When NbO4V (No. 7) ((001)-plane biaxial strain: -1.6%) is calculated with CHGNet 0.3.0 (machine-learned potential), the ΔE vs. the undeformed cell is 3.798 meV per atom and the mean biaxial stress (tension positive) is -3.401 GPa.

When defect pyrochlore CsO6W2 ((001)-plane biaxial strain: +1%) is calculated with DFT-PBEsol, the ΔE vs. the undeformed cell is 2.181 meV per atom and the mean biaxial stress (tension positive) is 2.419 GPa.

We ran PET-MAD-S 1.6 (machine-learned potential) on delta-NW (No. 187) ((0001)-plane biaxial strain: +2.4%) and found that its ΔE vs. the undeformed cell is 17.73 meV per atom and its mean biaxial stress (tension positive) is 11.23 GPa.

We ran PET-OMAD-S (machine-learned potential) on C5Nb4Ta (No. 166) ((0001)-plane biaxial strain: +1.5%) and found that its ΔE vs. the undeformed cell is 6.062 meV per atom and its mean biaxial stress (tension positive) is 5.869 GPa.

When Cd2SeTe (No. 160) ((0001)-plane biaxial strain: +1%) is calculated with PBE+D3(BJ), the ΔE vs. the undeformed cell is 1.442 meV per atom and the mean biaxial stress (tension positive) is 0.709 GPa.

We ran PBE+D3(BJ) on AgIO4 (No. 121) ((001)-plane biaxial strain: -1%) and found that its ΔE vs. the undeformed cell is 0.880 meV per atom and its mean biaxial stress (tension positive) is -0.715 GPa.

We ran MACE-MPA-0 (machine-learned potential) on KF (Fm-3m) (+3.6% biaxial strain in the (111) plane, other dimensions held) and found that its ΔE vs. the undeformed cell is 10.58 meV per atom and its mean biaxial stress (tension positive) is 2.200 GPa.

We ran SevenNet-l3i5 (machine-learned potential) on an atomically thin sheet of MoS4V (uniaxial strain εyy = +0.8%, y in-plane and ⊥ shortest lattice vector) and found that its ΔE vs. the undeformed cell is 0.507 meV per atom and its in-plane uniaxial stress (+ tensile, − compressive) is 0.706 N/m.

We ran PET-MAD-S 1.6 (machine-learned potential) on Ga3Al2As4Sb (R3m) (-1.6% biaxial strain in the (0001) plane) and found that its ΔE vs. the undeformed cell is 5.544 meV per atom and its mean biaxial stress (tension positive) is -2.348 GPa.

We ran GFN1-xTB (tight binding) on Al3As5Ga3Sb (No. 156) ((10-10) in-plane biaxial strain of +3%, no out-of-plane cell relaxation) and found that its ΔE vs. the undeformed cell is 17.28 meV per atom and its mean biaxial stress (tension positive) is 3.660 GPa.

We ran GFN1-xTB (tight binding) on an atomically thin sheet of C (isotropic in-plane strain of +1%) and found that its ΔE vs. the undeformed cell is 7.631 meV per atom and its average in-plane stress (tensile positive) is 4.565 N/m.

When O3SrTi (No. 38) ((010)-plane biaxial strain: -2%) is calculated with DFT-PBEsol (remark: doubtful), the ΔE vs. the undeformed cell is 11.96 meV per atom and the mean biaxial stress (tension positive) is -8.342 GPa.

When an atomically thin sheet of HfS2 (+2% uniaxial strain along the shortest lattice vector, other dimensions fixed) is calculated with RPBE, the ΔE vs. the undeformed cell is 3.095 meV per atom and the in-plane uniaxial stress (+ tensile, − compressive) is 1.472 N/m.

We ran DFT-PBE on O4SiZn2 phase II ((001)-plane biaxial strain: -1%) and found that its ΔE vs. the undeformed cell is 1.134 meV per atom and its mean biaxial stress (tension positive) is -1.361 GPa.

When Cd2SSe (No. 115) ((001) in-plane biaxial strain of +3%, no out-of-plane cell relaxation) is calculated with Stillinger-Weber (force field), the ΔE vs. the undeformed cell is 18.80 meV per atom and the mean biaxial stress (tension positive) is 3.626 GPa.

We ran DFT-PBEsol on CdS6Te2Zn7 (No. 156) ((11-20)-plane biaxial strain: +1.5%) and found that its ΔE vs. the undeformed cell is 3.255 meV per atom and its mean biaxial stress (tension positive) is 1.665 GPa.

We ran PET-OMat-S (machine-learned potential) on CuPt-ordered AsIn2P (No. 160) ((0001)-plane biaxial strain: +2%) and found that its ΔE vs. the undeformed cell is 7.943 meV per atom and its mean biaxial stress (tension positive) is 2.178 GPa.

We ran SevenNet-l3i5 (machine-learned potential) on CuNaO (No. 139) ((100)-plane biaxial strain: -3%) and found that its ΔE vs. the undeformed cell is 6.504 meV per atom and its mean biaxial stress (tension positive) is -2.328 GPa.

When GaAl4P5 (Cm) (-2% biaxial strain in the (001) plane) is calculated with PET-OMAD-S+D3(BJ) (machine-learned potential), the ΔE vs. the undeformed cell is 7.231 meV per atom and the mean biaxial stress (tension positive) is -2.953 GPa.

We ran BLYP on HfO4Zr (No. 59) (+3% strain applied along the [010] axis) and found that its ΔE vs. the undeformed cell is 5.638 meV per atom and its uniaxial stress (tension positive) is 5.188 GPa.

We ran PET-OMat-S (machine-learned potential) on CoRh (No. 187) ((0001) in-plane biaxial strain of +3%, no out-of-plane cell relaxation) and found that its ΔE vs. the undeformed cell is 27.19 meV per atom and its mean biaxial stress (tension positive) is 10.97 GPa.

When Au4Li (No. 166) ((0001)-plane biaxial strain: -1.5%) is calculated with SevenNet-l3i5 (machine-learned potential), the ΔE vs. the undeformed cell is 5.439 meV per atom and the mean biaxial stress (tension positive) is -3.670 GPa.

When thiospinel CuTi2S4 (Fd-3m) (-1% biaxial strain in the (001) plane) is calculated with DFT-PBE, the ΔE vs. the undeformed cell is 1.565 meV per atom and the mean biaxial stress (tension positive) is -1.342 GPa.

We ran Stillinger-Weber (force field) on SSeZn2 (No. 115) (+2.4% strain applied along the [001] axis) and found that its ΔE vs. the undeformed cell is 2.782 meV per atom and its uniaxial stress (tension positive) is 1.754 GPa.